amorphous Al2O3 with 7.2 F atoms/nm², B atom (bonded to 3 Cl, and to O of the surface) of intact adsorbed BCl3, adsorbed at a surface density of 0.90 × 10¹⁴ per cm² by r2SCAN ΔSCF on r2SCAN+rVV10 geometries (remark: not checked against measurements; one small patch, and a learned potential made the glass; the surface is metastable, as it has a lower form; partly dissociated, with a bond stretched by over 18%; at best metastable, as a reacted form is lower; a bond of the surface opens) → boron 1s core-electron binding energy shift (ΔCEBE) from B bonded to 3 Cl in gaseous BCl3 -0.54 eV, initial-state B 1s chemical shift referenced to B bonded to 3 Cl atoms in the free BCl3 molecule 0.30 eV, electronic relaxation part of the boron 1s XPS shift, referenced to B attached to 3 Cl in BCl3 vapour -0.84 eV
gas-phase dissociation BMe2(NH2) → BMe(NH2) + CH3 by CCSD(T)//ωB97X-D3(BJ) (remark: not checked against measurements) → bond dissociation energy (BDE) at 0 K 4.41 eV
amorphous Ga-Zn-O with Ga:Zn = 2:1, Zn atom (bonded to 4 O; to 5 O without the defect; 3.15 Å from the defect) at an O vacancy holding one H (charge -1; as H on metal; the missing O was bonded to 3 Ga; nearest metals Ga at 1.9 Å, Ga at 1.9 Å, Ga at 2.3 Å, Zn at 3.2 Å and Ga at 3.3 Å) by LAK on r2SCAN geometries (remark: such values missed their lab check; a learned potential made the glass; metals trap two of the electrons, and in HSE06 such forms are almost never as stable as charge +1) → ⁶⁷Zn NMR quadrupolar coupling parameter C_Q -22.3 MHz
Ba-doped tetragonal (P42/nmc) HfO2 with Ba on 3.12% of cation sites and compensating vacancies on 1.56% of O sites, in-plane lattice fixed to the polar phase's (111) plane at -3% biaxial strain, most stable orientation of this phase, one Hf31BaO63 special quasirandom structure by r2SCAN+rVV10 (remark: this method missed its lab check; the tetragonal cell is distorted, and is tetragonal only on average) → energy relative to the polar orthorhombic Pca2_1 film 14.5 meV per formula unit